Computed values

| Formula | Symmetry | Case | Method | Remark | Computed band gap [eV] | measured |
|---|---|---|---|---|---|---|
| In4AgMg5 | P4/mmm, No. 123 | (110) surface, 6.9 Å slab | DFT (r2SCAN) | - | 0.00 | - |
| PtRh2Ir | R-3m, No. 166 | (11-20) surface, 8.1 Å slab | MS0 | - | 0.00 | - |
| InAg2BS4 | I-4, No. 82 | (100) surface, 8.3 Å slab | HISS | - | 2.61 | - |
| CdZnMg2S4 | Cm, No. 8 | - | DFT-PBEsol | - | 2.19 | - |
| CaGe2O5 | P-1, No. 2 | - | DSH | - | 6.01 | - |
| Ta3WMo2 | - | (100) film, about 9 Å thick (on the ordered crystal's own axes), with Nb for the outermost Mo | hybrid DFT (HSE06) | - | 0.00 | - |
| FeNi3 | R-3m, No. 166 | (11-20) surface, 6.2 Å slab | hybrid DFT (HSE06) | - | 0.00 | - |
| Ac2SrS2H4 | I4/mmm, No. 139 | (100) surface, 6.2 Å slab | hybrid DFT (HSE06) | - | 1.53 | - |
| Rh3RuHf4 | I4/mmm, No. 139 | - | hybrid DFT (HSE06) | - | 0.00 | - |
| Nb3Ti7 | C2/m, No. 12 | (100) surface, 13.0 Å slab | DFT (r2SCAN) | - | 0.00 | bulk Nb3Ti7 (phase not stated): band gap 0 eV (a metal, no gap) |
| YHOS | P21/m | (010) surface, 3.9 Å film | HISS | - | 4.67 | - |
| SrZn2InGa | Imm2 | (100) surface, 8.7 Å film | DFT-PBEsol | - | 0.00 | - |
| Pt2LaGe | Pnma, No. 62 | - | r2SCAN+SOC | - | 0.00 | - |
| Al2AgV | P4/mmm, No. 123 | - | PBEsol+DMFT | - | 0.00 | - |
| RhNiF6 | R-3, No. 148 | (10-10) surface, 4.3 Å slab | DFT (r2SCAN) | doubtful: the gap is so narrow that the bands may be crossed or inverted | 0.05 | - |
| alpha-dimagnesium tricarbide | - | (100) surface, 13.2 Å slab | TASK | - | 2.31 | - |
| Al3Ni2Pd | P4/mmm, No. 123 | - | DFT (r2SCAN) | - | 0.00 | - |
| Fe4Ge | I4/m, No. 87 | - | hybrid DFT (HSE06) | - | 0.00 | - |
| InPdRhY | F-43m, No. 216 | (110) surface, 9.4 Å slab | DFT (r2SCAN) | - | 0.00 | - |
| GaZr2Y | Cmcm, No. 63 | (110) surface, 8.3 Å slab | r2SCAN+SOC | - | 0.00 | - |
| Sc2SbBi | Pbcm, No. 57 | - | HISS | - | 0.00 | - |
| Mn4WTi5 | P4/mmm, No. 123 | (110) surface, 6.3 Å slab | DFT (r2SCAN) | doubtful | 0.00 | - |
| Zr2I4BrCl | Pm, No. 6 | - | OFR2 | - | 0.30 | - |
| InNbTi2 | Fm-3m, No. 225 | - | hybrid DFT (HSE06) | - | 0.00 | - |